zinc-blende GaP, Sn_{Ga}, defect charge +1, concentration 1e20 cm⁻³, carrier-phonon scattering not included
functional: r2SCAN + T-matrix and Boltzmann transport
remark: this method missed its lab check on dopants that give free carriers; the defect's scattering is probably a little low
drop in κ_lat at room temperature: 44 %
increase in inverse thermal conductivity at room temperature: 7.5 m K/kW

wurtzite AlN doped with 8.33% La on the cation sites, (0001) thin film, +1% epitaxial strain, one Al44La4N48 SQS supercell, lowest unconstrained path found for ferroelectric switching of 48 f.u.
functional: r2SCAN
remark: not checked against measurements
ferroelectric switching barrier: 53.2 meV per formula unit

MoO2Br adsorbed on Si-terminated tetragonal MoSi2(112)
functional: rev-vdW-DF2
remark: the surface itself rearranges
shortest Mo-Si distance (adsorbate Mo, surface Si): 2.56 Å
shortest bond from adsorbate Mo to surface Mo: 3.28 Å
shortest O-Si distance (adsorbate O, surface Si): 1.68 Å
d_Mo–Br of the adsorbed species: 2.53 Å
d_Mo–O of the adsorbed species: 1.94 Å

amorphous In-Ga-Zn oxide (In:Ga:Zn = 3:2:1), In atom (bonded to 6 O and 1 H; to 6 O without the defect; 2.27 Å from the defect) at an O vacancy holding one H (charge +1; as H on metal; the missing O was bonded to 2 In and 2 Ga; nearest metals In at 2.0 Å, Ga at 2.3 Å, In at 2.3 Å, Ga at 2.4 Å and In at 2.9 Å)
functional: LAK on r2SCAN geometries
remark: such values missed their lab check, which had only other elements; a learned potential made the glass
¹¹⁵In quadrupolar coupling constant C_Q: 162 MHz

hydroxylated m-ZrO2(-111) with 4.5 bridging OH/nm², reaction Ru(tmm)(CO)3 → Ru(tmm)(CO)2* + CO (Ru(tmm)(CO)3 = tricarbonyl(trimethylenemethane)ruthenium) at a full inhibitor layer of butylphosphonic acid (bound by BuPO3H2 + OH* → PC4H10O3* + H2O; 4.5 per nm²), A = 1.33 nm², P = 10 Pa
functional: transition-state theory on r2SCAN+rVV10
remark: not checked against measurements; a surface atom is drawn up, over an unknown barrier; from a constrained structure, not a true saddle; the reference layer relaxed to a lower form; with estimated vibrations
log10 of the frequency factor for reaction of the adsorbed molecule in s⁻¹ at 250 °C: 12.9
log10 of the rate constant from the adsorbed state in s⁻¹ at 250 °C: -68.3

elementary step AlH3Br* + * → AlH2Br* + H* on Al3Ta(110) with Al termination
functional: rev-vdW-DF2
remark: this method puts whole depositions too far uphill
ΔrE for separately adsorbed species: 0.14 eV

O2 on the bare palladium (111) surface, molecular adsorption, coverage 0.95 nm⁻²
functional: r2SCAN+rVV10
remark: this method missed its lab check
Ead (negative values indicate attraction to the surface): -1.03 eV

amorphous SiO2 surface with 1.4 free OH/nm², etch step (*O)3SiF + HCl(g) → (*O)2SiClF + *OH (HCl breaking the Si-O back bond), at the Si atom initially bonded to one F (1.58 Å) and three O (1.62, 1.64, 1.66 Å), 1.66 Å bond cleaved, 1.45 nm² surface cell
functional: r2SCAN+rVV10
remark: one patch of a glass that a learned potential made; one site of one small amorphous model; the surface is metastable, as it has a lower form; so low a frequency is only rough
lower bound on the imaginary frequency of the transition state: 168 1/cm

Si3H8* → SiH3SiHSiH3* + H* on the Si/Ti-terminated C54-TiSi2(131) surface (lattice parameters a < b < c)
functional: r2SCAN+rVV10//rev-vdW-DF2
remark: the same calculation in rev-vdW-DF2 missed its lab check; it probably has a faster way to split
activation energy from the adsorbed reactant: 0.14 eV
transition-state energy referenced to the vapour-phase reactant: -2.30 eV

COOH on the (211) surface of iridium
functional: r2SCAN+rVV10//rev-vdW-DF2
remark: the same calculation in rev-vdW-DF2 missed its lab check
ΔEf (vs. H2O(g), CH4(g), H2(g)): 0.66 eV

CuAl2 (I4/mcm), Zr on Cu's site
functional: PBEsol on r2SCAN geometries
remark: not checked against measurements
dissolution energy of Zr with elemental bulk Zr and Cu as reference states: 1.80 eV

an isolated pair of neutral Ti and Ge atoms, lowest electronic state found, spin-unrestricted
functional: scalar-relativistic r2SCAN
net number of unpaired spins at a separation of 0.7 Å: 2
net number of unpaired spins at a separation of 0.8 Å: 2
net number of unpaired spins at a separation of 0.9 Å: 2
net number of unpaired spins at a separation of 1 Å: 2
net number of unpaired spins at a separation of 1.1 Å: 2
net number of unpaired spins at a separation of 1.2 Å: 2